When a (100) slab of Ge2Si (space group Pmn21, orthorhombic) (3.9 Å film with H-terminated surfaces) is calculated with rev-vdW-DF2 (remark: doubtful: it includes the strain energy of another functional's geometry), the surface energy γ relative to the bulk crystal and gas-phase H2 is 0.370 J m⁻².

We ran PET-OMAD-S (machine-learned potential) on a (10-10) slab of wurtzite SiC (13.4 Å film with H-terminated surfaces) and found that its surface energy γ relative to the bulk crystal and gas-phase H2 is -0.030 J m⁻².

When a (11-20) slab of SnSiGe2 (space group R3m, rhombohedral) (4.2 Å film with H-terminated surfaces) is calculated with PET-OMat-S (machine-learned potential), the surface energy γ relative to the bulk crystal and gas-phase H2 is 0.175 J m⁻².

When a (11-20) slab of 2H-SiGe (11.9 Å film with H-terminated surfaces) is calculated with MACE-MPA-0 (machine-learned potential), the surface energy γ relative to the bulk crystal and gas-phase H2 is 0.161 J m⁻².

When a (11-20) slab of GeSi3 (space group R3m, rhombohedral) (3.9 Å film with H-terminated surfaces) is calculated with PBE, the surface energy γ relative to the bulk crystal and gas-phase H2 is 0.169 J m⁻².

When the (0001) surface of hexagonal diamond Si (space group P63/mmc) (12.7 Å film, hydrogen-capped) is calculated with SevenNet-0 (machine-learned potential), the surface energy γ relative to the bulk crystal and gas-phase H2 is -0.063 J m⁻².

We ran PET-OMat-S (machine-learned potential) on a (100) slab of GeSi5 (space group Imm2, orthorhombic) (3.9 Å film with H-terminated surfaces) and found that its surface energy γ relative to the bulk crystal and gas-phase H2 is 0.101 J m⁻².

When the (10-10) surface of SnGe (space group P-3m1) (11.1 Å film, hydrogen-capped) is calculated with PBE, the surface energy γ relative to the bulk crystal and gas-phase H2 is 0.240 J m⁻².

We ran LDA on the (11-20) surface of hexagonal-diamond Ge (space group P63/mmc) (4.0 Å film, hydrogen-capped) (remark: doubtful: it includes the strain energy of another functional's geometry) and found that its surface energy γ relative to the bulk crystal and gas-phase H2 is 0.285 J m⁻².

When a (100) slab of SnSi2Ge3 (space group I-4m2, tetragonal) (6.1 Å film with H-terminated surfaces) is calculated with MACE-MPA-0 (machine-learned potential), the surface energy γ relative to the bulk crystal and gas-phase H2 is 0.212 J m⁻².

We ran PW91 on a (10-10) slab of wurtzite SnC (6.1 Å film with H-terminated surfaces) (remark: doubtful: it includes the strain energy of another functional's geometry) and found that its surface energy γ relative to the bulk crystal and gas-phase H2 is -0.309 J m⁻².

We ran LDA on a (100) slab of Si5C (space group I-4m2, tetragonal) (3.6 Å film with H-terminated surfaces) (remark: doubtful: it includes the strain energy of another functional's geometry) and found that its surface energy γ relative to the bulk crystal and gas-phase H2 is -0.379 J m⁻².